* cubic Rh (space group Fm-3m, no. 225), cleavage fracture on a (111) plane decorated with Ag_Rh substitutional defects, Ag areal density 4.0 nm⁻², i.e. 1 per 4 in-plane primitive cells, uncharged cell, interlayer spacing 2.19 Å at the cut: RPBE on rescaled r2SCAN geometries (remark: the same calculation in r2SCAN missed its lab check; may be of another magnetic state) change in relaxed ideal work of fracture per Ag atom (energy at the new surface minus that in the bulk, negative if embrittling) -1.01 eV, relative shift of the relaxed separation work from the pure-crystal value -17.2 %